| compound | space group | case | theory | remark | result |
|---|---|---|---|---|---|
| Zn5CdSSe5 | P3m1 | point defect In_Zn (site 1 of 5), 1-in-15 replacement | r²SCAN | doubtful: the moment doesn't fit the electron count, so bands are partly filled on this k-mesh | net μ_spin per cell 0.875 μ_B; highest spin magnetic moment among all atomic sites 0.210 μ_B |
| TlK2RbCl4 | P2/m | point defect S_Cl (next to 3 K, 1 Rb and 2 Tl), 1-in-16 replacement | r²SCAN | - | net μ_spin per cell 1 μ_B; highest spin magnetic moment among all atomic sites 0.535 μ_B |
| tetragonal perovskite HfSrO3 | - | point defect Ta_Hf, with 25% tantalum | PBEsol | doubtful | net μ_spin per cell 0.208 μ_B; highest spin magnetic moment among all atomic sites 0.069 μ_B |
| rutile-like CoC4N6 | - | point defect S_N (next to 1 C), 1-in-24 replacement | r²SCAN+rVV10 | doubtful: the cells may be in different spin or electronic states, so their differences needn't come from the stated change | net μ_spin per cell 7 μ_B; highest spin magnetic moment among all atomic sites 2.505 μ_B |
| GeS2 | I-42d | point defect Pt_Ge, 1-in-10 replacement | SOGGA | - | net μ_spin per cell 1.999 μ_B; highest spin magnetic moment among all atomic sites 0.573 μ_B |
| beta-Mg2Si | - | point defect S_Si, 1-in-16 replacement | PBEsol | doubtful | net μ_spin per cell 0.484 μ_B; highest spin magnetic moment among all atomic sites 0.010 μ_B |
| TlRbS | R3m | point defect Ba_Rb, 1-in-12 replacement | r²SCAN+D3(BJ) | - | net μ_spin per cell 1 μ_B; highest spin magnetic moment among all atomic sites 0.073 μ_B |
| Ba2ZrSnO6 | Fm-3m | Ga substituting for Sn, 1 in 4 | r²SCAN | doubtful | net μ_spin per cell 0.332 μ_B; highest spin magnetic moment among all atomic sites 0.033 μ_B |
| CrY3BeS7 | P63 | neutral point defect Va_S (site 3 of 3), 24-atom supercell | PBEsol | not the ground state; doubtful: the moment doesn't fit the electron count, so bands are partly filled on this k-mesh | net μ_spin per cell 5.632 μ_B; highest spin magnetic moment among all atomic sites 2.501 μ_B |
| TlBa2KI6 | R3 | neutral point defect Va_Ba (site 1 of 2), 30-atom supercell | PBEsol | doubtful: the moment doesn't fit the electron count, so bands are partly filled on this k-mesh | net μ_spin per cell 1.508 μ_B; highest spin magnetic moment among all atomic sites 0.175 μ_B |
| wolframite InTaO4 | P2/c | Pt substituting for Ta, 25% Pt | AM05 | - | net μ_spin per cell 1 μ_B; highest spin magnetic moment among all atomic sites 0.344 μ_B |
| ScFrSe2 | P63/mmc | point defect P_Se, 1-in-16 replacement | PBEsol | doubtful | net μ_spin per cell 0.333 μ_B; highest spin magnetic moment among all atomic sites 0.102 μ_B |
| Ca2VO3 | Immm | Cl substituting for O (site 1 of 2), 1 in 24 | AM05 | - | net μ_spin per cell 1 μ_B; highest spin magnetic moment among all atomic sites 2.862 μ_B |
| ZrHg3Se2Br6 | P21/c | point defect Al_Hg (site 1 of 2), with 16.7% aluminum | r²SCAN+rVV10 | - | net μ_spin per cell 1 μ_B; highest spin magnetic moment among all atomic sites 0.631 μ_B |
| ReSc6O12 | R-3 | neutral point defect Va_O (4-fold site), 38-atom supercell | r²SCAN | - | net μ_spin per cell 4 μ_B; highest spin magnetic moment among all atomic sites 1.067 μ_B |
| OsBaTeO6 | P312 | neutral point defect O_i, 27-atom supercell | PBEsol+SOC | doubtful: the moment doesn't fit the electron count, so bands are partly filled on this k-mesh | net μ_spin per cell 1.724 μ_B; highest spin magnetic moment among all atomic sites 0.404 μ_B; maximum magnitude of the site-projected orbital moment 0.079 μ_B |